Computed values

When CH₂CN* → CHCN* + H* on the Al-terminated NiAl(100) surface is calculated with rev-vdW-DF2, the C-H distance in the transition state (breaking bond) is 1.51 Å, the magnitude of the transition state's imaginary frequency (rigid slab) is 1011 cm-1, the net Bader charge on the adsorbate in the transition state is -1.94 e and the zero-point correction to the forward barrier is -0.19 eV.
When CH₃N(CH₂)CH₃* → CH₃N(CH₂)CH₂* + H* on θ-CuAl₂(101) (Al/Cu-terminated) is calculated with rev-vdW-DF2, the C-H distance in the transition state (breaking bond) is 1.83 Å, the magnitude of the transition state's imaginary frequency (rigid slab) is 698 cm-1, the net Bader charge on the adsorbate in the transition state is -0.59 e and the zero-point correction to the forward barrier is -0.19 eV.
We ran rev-vdW-DF2 on the reaction Co(CH2CHCH2)(CO)3* → Co(CH2CHCH)(CO)3* + H* on Co/Si-terminated CoSi(100) precovered with 5.1 I per nm² (1.56 nm² cell) and found that its C-H distance in the transition state (breaking bond) is 1.47 Å, its magnitude of the transition state's imaginary frequency (rigid slab) is 442 cm-1, its net Bader charge on the adsorbate in the transition state is -0.52 e and its zero-point correction to the forward barrier is -0.13 eV.
When the loss of one H atom from adsorbed Co(CH₂CHCH₂)(CO)₃ to the Co(0001) surface, leaving Co(CH₂CHCH)(CO)₃* and H* is calculated with rev-vdW-DF2 (remark: it probably has a faster way to split), the C-H distance in the transition state (breaking bond) is 1.67 Å, the magnitude of the transition state's imaginary frequency (rigid slab) is 787 cm-1, the net Bader charge on the adsorbate in the transition state is -1.34 e and the zero-point correction to the forward barrier is -0.16 eV.
When the reaction MoO2(acac)2* → MoO2(CH3C(O)CC(CH3)O)(acac)* + H* on Mo(110) precovered with 24.0 B per nm² (1.75 nm² cell, acac: acetylacetonate) is calculated with rev-vdW-DF2 (remark: the barrier may be too high, as the path starts above the reactants' lowest state; the search may have missed a lower arrangement of the layer), the C-H distance in the transition state (breaking bond) is 1.69 Å, the magnitude of the transition state's imaginary frequency (rigid slab) is 1171 cm-1, the net Bader charge on the adsorbate in the transition state is -0.96 e and the zero-point correction to the forward barrier is -0.20 eV.
When the loss of one H atom from adsorbed CH₃N(CH₂)CH₂ to the Pt(111) surface, leaving CH₂N(CH₂)CH₂* and H* is calculated with rev-vdW-DF2, the C-H distance in the transition state (breaking bond) is 1.52 Å, the magnitude of the transition state's imaginary frequency (rigid slab) is 954 cm-1, the net Bader charge on the adsorbate in the transition state is 0.28 e and the zero-point correction to the forward barrier is -0.16 eV.
When the dissociation of C₂H₅* into CH₃CH* and H* on the Si-terminated HfSi(210) surface (lattice parameters b < c < a) is calculated with rev-vdW-DF2, the C-H distance in the transition state (breaking bond) is 1.62 Å, the magnitude of the transition state's imaginary frequency (rigid slab) is 828 cm-1, the net Bader charge on the adsorbate in the transition state is -1.23 e and the zero-point correction to the forward barrier is -0.17 eV.
We ran rev-vdW-DF2 on the reaction Sc(acac)2* → Sc(CH3C(O)CHC(CH2)O)(acac)* + H* on Sc/Si-terminated ScSi(010) (axes c < a < b) (acac: acetylacetonate) and found that its C-H distance in the transition state (breaking bond) is 1.70 Å, its magnitude of the transition state's imaginary frequency (rigid slab) is 873 cm-1, its net Bader charge on the adsorbate in the transition state is -1.94 e and its zero-point correction to the forward barrier is -0.15 eV.
We ran rev-vdW-DF2 on the reaction Ir(C2H4)2(acac)* → Ir(CH3C(O)CC(CH3)O)(C2H4)2* + H* on Ir(111) precovered with 7.4 O per nm² (1.61 nm² cell, acac: acetylacetonate) and found that its C-H distance in the transition state (breaking bond) is 1.89 Å, its magnitude of the transition state's imaginary frequency (rigid slab) is 511 cm-1, its net Bader charge on the adsorbate in the transition state is 0.21 e and its zero-point correction to the forward barrier is -0.20 eV.
When CH₃OH* decomposition to CH₂OH* and H* on the (211) face of rhodium carrying 1.7 acetylacetonate groups per square nanometer (1.78 nm² cell, acac: acetylacetonate) is calculated with rev-vdW-DF2 (remark: the barrier may be too high, as the path starts above the reactants' lowest state), the C-H distance in the transition state (breaking bond) is 1.49 Å, the magnitude of the transition state's imaginary frequency (rigid slab) is 798 cm-1, the net Bader charge on the adsorbate in the transition state is 0.06 e and the zero-point correction to the forward barrier is -0.17 eV.
We ran rev-vdW-DF2 on the reaction (Cp)* → cyclo[CCHCHCHCH]* + H* on Al-terminated RuAl(100) precovered with 3.7 I per nm² (lateral cell area: 1.07 nm²) and found that its C-H distance in the transition state (breaking bond) is 1.60 Å, its magnitude of the transition state's imaginary frequency (rigid slab) is 1366 cm-1, its net Bader charge on the adsorbate in the transition state is -1.27 e and its zero-point correction to the forward barrier is -0.18 eV.
When the reaction Ni(CH2CHCH2)(Cp)* → Ni(CH2CCH2)(Cp)* + H* on Si-terminated NiSi2(111) precovered with 15.6 Ni per nm² (lateral cell area: 1.15 nm²) is calculated with rev-vdW-DF2, the C-H distance in the transition state (breaking bond) is 2.35 Å, the magnitude of the transition state's imaginary frequency (rigid slab) is 131 cm-1, the net Bader charge on the adsorbate in the transition state is -0.80 e and the zero-point correction to the forward barrier is -0.16 eV.